LDA (VWN) gives the (001) Ti2Ag surface (I4/mmm) (t_film = 17.8 Å) (remark: doubtful: it includes the strain energy of another functional's geometry) a surface energy per unit area of 3.06 J m-2.
PBEsol gives the (10-10) CrPtTe4 surface (P-3m1) (t_film = 10.3 Å) a surface energy per unit area of 0.78 J m-2.
PBEsol predicts that the (110) BaNi2As2 surface (C2/m) (t_film = 11.8 Å) (remark: doubtful: it includes the strain energy of another functional's geometry) has a surface energy per unit area of 0.76 J m-2.
PET-OMAD-S (machine-learned potential) gives the (11-20) ordered In0.5Al0.5N surface (R-3m) (t_film = 4.6 Å) a surface energy per unit area of 2.12 J m-2.